Formula, Case, Functional, Remark, Result
bare W(110) surface, "reaction WCl5 → WCl4* + Cl* at a full inhibitor layer of acetylacetone (enol) (bound by Hacac → C5H7O2* + ½ H2; 2.7 per nm²), less one molecule per cell,, cell footprint 1.48 nm², gas pressure set to 10 Pa", transition-state theory on optB88-vdW//r2SCAN+rVV10, not checked against measurements; with estimated vibrations, "activation energy for reaction out of the adsorbed state from the Arrhenius equation at 400 °C 0.32 eV; log10 of the forward rate constant from the adsorbed state (s⁻¹) at 400 °C 10.8; log10 of the back-reaction rate constant in s⁻¹ at 400 °C 12.9; base-10 logarithm of the per-site forward rate in s⁻¹ at 400 °C, assuming no reverse reaction 4.0"
bare Mo(110), "reaction Mo(MeCp)(CO)2(NO) → O* + C8H7MoNO2* (Mo(MeCp)(CO)2(NO) = dicarbonyl(methylcyclopentadienyl)(nitrosyl)molybdenum) at a full inhibitor layer of (dimethylamino)trimethylsilane (bound by SiMe3(NMe2) → SiC5H14N* + ½ H2; 2.0 per nm²), 1.54 nm² cell, gas at 10 Pa", transition-state theory on optB88-vdW//r2SCAN+rVV10, "not checked against measurements; from a constrained structure, not a true saddle; the inhibitors move aside, over an unknown barrier; the rate leaves out the wait in a deeper state, so may be far too fast; the top may be a constrained point on the way into the layer; with estimated vibrations", activation energy for reaction out of the adsorbed state from the Arrhenius equation at 250 °C 0.40 eV; log10 of the forward rate constant from the adsorbed state (s⁻¹) at 250 °C 8.2; log10 of the back-reaction rate constant in s⁻¹ at 250 °C -45.1; log10 of the reactive sticking coefficient at 250 °C -4.5